{"formula": "hexagonal Br3CdCs", "case": "+2% strain along the [11-20] axis, no transverse cell relaxation", "xc": "PBE", "energy relative to the unstrained structure [meV atom⁻¹]": 0.765, "uniaxial normal stress (compression negative) [GPa]": 0.320}
{"formula": "Al2Ga4N3PSb2", "sg": "Pm", "case": "uniaxial strain ∥ [001]: +1.6%", "xc": "MACE-MPA-0 (machine-learned potential)", "energy relative to the unstrained structure [meV atom⁻¹]": 1.265, "uniaxial normal stress (compression negative) [GPa]": 1.324}
{"formula": "PdTe2", "sg": "P-3m1", "case": "+3.38% shear strain between [1-100] and [0001]", "xc": "PET-OMAD-S (machine-learned potential)", "energy relative to the unstrained structure [meV atom⁻¹]": 2.545, "stress in shear [GPa]": 0.992}
{"formula": "Ba4KOSb3", "sg": "I4/mcm", "case": "(010) biaxial strain, ε_∥ = -2.25%, ε_⊥ = 0", "xc": "PBE", "energy relative to the unstrained structure [meV atom⁻¹]": 7.589, "half-trace of the in-plane stress tensor (compression negative) [GPa]": -1.537}
{"formula": "B4CoFe2Ni", "sg": "Pm", "case": "-1.5% biaxial strain parallel to (100)", "xc": "MACE-MPA-0 (machine-learned potential)", "energy relative to the unstrained structure [meV atom⁻¹]": 4.905, "half-trace of the in-plane stress tensor (compression negative) [GPa]": -6.896}
{"formula": "ordered W0.5Mo0.5Se2", "case": "two-dimensional crystal, biaxial strain ε_∥ = +2%", "xc": "PET-OMat-S (machine-learned potential)", "energy relative to the unstrained structure [meV atom⁻¹]": 9.958, "mean in-plane stress (σ_xx + σ_yy)/2 (negative in compression) [N/m]": 2.436}
{"formula": "LuO8ScTa2", "sg": "P2", "case": "-2.25% biaxial strain parallel to (001)", "xc": "PBE", "energy relative to the unstrained structure [meV atom⁻¹]": 11.08, "half-trace of the in-plane stress tensor (compression negative) [GPa]": -6.669}
{"formula": "ordered Ge0.25Si0.75O2", "sg": "P3", "case": "-2.4% biaxial strain parallel to (0001)", "xc": "PET-OMAD-S (machine-learned potential)", "energy relative to the unstrained structure [meV atom⁻¹]": 3.713, "half-trace of the in-plane stress tensor (compression negative) [GPa]": -1.597}
{"formula": "HfSi4TiZr2", "sg": "Pm", "case": "(001) biaxial strain, ε_∥ = -3%, ε_⊥ = 0", "xc": "PET-OMAD-S (machine-learned potential)", "energy relative to the unstrained structure [meV atom⁻¹]": 33.98, "half-trace of the in-plane stress tensor (compression negative) [GPa]": -11.77}
{"formula": "LiPt2Sn", "sg": "P63/mmc", "case": "(0001) biaxial strain, ε_∥ = +1.5%, ε_⊥ = 0", "xc": "MACE-MPA-0 (machine-learned potential)", "energy relative to the unstrained structure [meV atom⁻¹]": 6.735, "half-trace of the in-plane stress tensor (compression negative) [GPa]": 3.811}
{"formula": "ordered Ga0.5Al0.5Sb", "sg": "P3m1", "case": "uniaxial strain ∥ [11-20]: +0.75%", "xc": "PET-MAD-S 1.6 (machine-learned potential)", "energy relative to the unstrained structure [meV atom⁻¹]": 0.419, "uniaxial normal stress (compression negative) [GPa]": 0.606}
{"formula": "Hf2O8TiZr", "sg": "I-42m", "case": "+2% biaxial strain parallel to (001)", "xc": "PBE", "energy relative to the unstrained structure [meV atom⁻¹]": 13.05, "half-trace of the in-plane stress tensor (compression negative) [GPa]": 9.416}
{"formula": "O6Si2Ti", "sg": "C222", "case": "+1% biaxial strain parallel to (001)", "xc": "CHGNet 0.3.0 (machine-learned potential)", "energy relative to the unstrained structure [meV atom⁻¹]": 0.881, "half-trace of the in-plane stress tensor (compression negative) [GPa]": 0.857}
{"formula": "Al3As2P", "sg": "Imm2", "case": "uniaxial strain ∥ [100]: +2%", "xc": "PET-OMat-S (machine-learned potential)", "energy relative to the unstrained structure [meV atom⁻¹]": 3.080, "uniaxial normal stress (compression negative) [GPa]": 2.139}
{"formula": "BaO6PbSn2", "sg": "Pmm2", "case": "-1% biaxial strain parallel to (100)", "xc": "PBE", "energy relative to the unstrained structure [meV atom⁻¹]": 2.616, "half-trace of the in-plane stress tensor (compression negative) [GPa]": -2.695}
{"formula": "cubic BaO3Ti", "sg": "Pm-3m", "case": "+2.4% biaxial strain parallel to (001)", "xc": "rigid-ion Morse (force field)", "energy relative to the unstrained structure [meV atom⁻¹]": 8.907, "half-trace of the in-plane stress tensor (compression negative) [GPa]": 4.490}
{"formula": "L12 Ag3Mg", "case": "+0.5% biaxial strain parallel to (001)", "xc": "MACE-MPA-0 (machine-learned potential)", "energy relative to the unstrained structure [meV atom⁻¹]": 0.154, "half-trace of the in-plane stress tensor (compression negative) [GPa]": 0.267}
{"formula": "B1 CSi", "case": "+2% biaxial strain parallel to (001)", "xc": "PET-MAD-S 1.6 (machine-learned potential)", "energy relative to the unstrained structure [meV atom⁻¹]": 9.418, "half-trace of the in-plane stress tensor (compression negative) [GPa]": 8.727}
{"formula": "AsGa6Sb5", "sg": "Cm", "case": "-1% biaxial strain parallel to (001)", "xc": "PBEsol", "energy relative to the unstrained structure [meV atom⁻¹]": 2.187, "half-trace of the in-plane stress tensor (compression negative) [GPa]": -1.194}
{"formula": "ordered CdSe0.5Te0.5", "sg": "R3m", "case": "-3.6% biaxial strain parallel to (0001)", "xc": "SevenNet-0 (machine-learned potential)", "energy relative to the unstrained structure [meV atom⁻¹]": 14.21, "half-trace of the in-plane stress tensor (compression negative) [GPa]": -2.026}
{"formula": "SnSi4Ge5", "sg": "Cm", "case": "+1.2% biaxial strain in the (010) plane", "xc": "PET-OMat-S (machine-learned potential)", "energy relative to the unstrained structure [meV atom⁻¹]": 3.038, "half-trace of the in-plane stress tensor (compression negative) [GPa]": 1.708}
{"formula": "zinc-blende SZn", "sg": "F-43m", "case": "+0.5% biaxial strain parallel to (111)", "xc": "r²SCAN", "energy relative to the unstrained structure [meV atom⁻¹]": 0.411, "half-trace of the in-plane stress tensor (compression negative) [GPa]": 0.782}
{"formula": "ordered AlAs0.5Sb0.5", "sg": "P-4m2", "case": "+2% biaxial strain parallel to (001)", "xc": "SevenNet-l3i5 (machine-learned potential)", "energy relative to the unstrained structure [meV atom⁻¹]": 4.722, "half-trace of the in-plane stress tensor (compression negative) [GPa]": 1.363}
{"formula": "Ca6GeO2Si", "sg": "Imm2", "case": "uniaxial strain ∥ [100]: +1.6%", "xc": "MACE-MPA-0 (machine-learned potential)", "energy relative to the unstrained structure [meV atom⁻¹]": 1.696, "uniaxial normal stress (compression negative) [GPa]": 1.563}